Calculated properties

Q: What does r2SCAN give for Pd3PtSn4 (Pm)?
A: The volumetric mass density is 10.53 g/cm3, the average nearest-neighbor distance is 2.664 Å, the unit cell dimension a is 6.132 Å, the lattice parameter b is 3.939 Å, the lattice parameter c is 6.460 Å and the interaxial angle β in the conventional cell is 90.01 °.